PBEsol on r2SCAN geometries run on Al interstitial in a-ZrSiO4, charge +1, mean over cells (remark: not checked against measurements; a learned potential made the glass; charge or spin leaves the guest in some cells; an electronic state is unsure) finished: activation barrier for moving 10 Å from the ground-state site = 3.40 eV